Computed values

compound; space group; case; functional; remark; result; lab value
monoclinic manganese phosphorus triselenide (MnPSe3); #12; -; rev-vdW-DF2; -; "calculated density 4.619 g/cm³; mean nearest-neighbor separation 2.317 Å; a 6.330 Å; unit-cell parameter b 10.98 Å; c-axis lattice parameter 6.989 Å; β (conventional cell) 107.2 degrees"; -
orthorhombic YSc2N3; #71; -; PBE; without LO-TO splitting; highest Γ-point phonon frequency 534 cm⁻¹; -
tetragonal ordered ZnTe0.5Se0.5; #115; +0.5% isotropic strain within the (100) plane; RPBE; -; "E_strain 0.386 meV per atom; mean in-plane stress (negative in compression) 0.427 GPa"; -
monoclinic CoPd3GeSi3; #6; -; PBEsol; -; formation energy -0.5 eV atom⁻¹; -
rhombohedral Hf2ZrTiO8; #160; -; r2SCAN; -; theoretical VBM–CBM gap 2.3 eV; -
rhombohedral BaSr2TiMoO8; #160; -; PBEsol; doubtful; hole effective mass (harmonic mean over directions) 1.535 m_0; -
orthorhombic ordered In0.5Ga0.5P; #31; -2.25% biaxial strain parallel to (001), zero out-of-plane strain; PBE; doubtful; static εr 13; -
tetragonal sodium lanthanum sulfide (NaLaS2); #141; -; SevenNet-l3i5+D3(BJ) (machine-learned potential); -; formation energy -2.0 eV atom⁻¹; -
zincblende Si0.5Ge0.5; #216; -; GLLB-SC; -; theoretical VBM–CBM gap 0.9 eV; Si0.5Ge0.5 (alloy, amorphous): optical gap = 1.45 eV (film, hydrogenated a-Si,Ge:H, about 50 at.% Ge, glow discharge, Tauc plot)
B4 magnesium oxide; -; +3% biaxial strain parallel to (11-20), zero out-of-plane strain; r2SCAN; -; me* 0.35 m_0; -
trigonal CuInB2C2; #164; -; PBE; doubtful: it includes the strain energy of another functional's geometry; formation energy 0.3 eV atom⁻¹; -
trigonal ScCu2GaO4; #164; fixed ScCu2InO4 cell; PBE0; -; theoretical VBM–CBM gap 2.4 eV; -